First-principles data

Task: estimate the HSE06 result for hexagonal gold tantalum oxide Au<sub>3</sub>Ta<sub>7</sub>O<sub>19</sub> [P6<sub>3</sub>/m].
Answer: atomic volume 12.1 Å³ per atom

Q: What does r2SCAN give for Eu4MgC3P2 [C2]?
A: The atomic volume is 20.4 Å³ per atom.

Q: What does r2SCAN give for monoclinic TcCu<sub>7</sub>Bi<sub>7</sub>CaO<sub>8</sub>Se<sub>8</sub> [Pm]?
A: The atomic volume is 17.6 Å³ per atom.

Q: What does r2SCAN give for triclinic Zr<sub>2</sub>ON<sub>2</sub> [P1] (no spin)?
A: The atomic volume is 13.1 Å³ per atom.